Computed values

We ran LDA on the (11-20) surface of Li2BiNbO6 in R-3 (10.3 Å film) and found that its average nearest-neighbor distance ⟨dNN⟩ is 1.926 Å, its film thickness t from the outermost nuclear positions is 9.618 Å and its minimum nearest-neighbour distance is 1.767 Å. When InScO3 (0001) in R-3 (4.8 Å thick) is calculated with HSEsol, the ionisation energy is 6.35 eV. We ran optB88-vdW on Bi2Ca (001) in Cmcm (6.8 Å thick) and found that its surface formation energy is 0.76 J/m2. We ran MACE-MPA-0+D3(BJ) (machine-learned potential) on a sheet of Hf2ZrS4Se2 in C2/m (1 layer) and found that its energy of cleavage is 0.43 J/m2.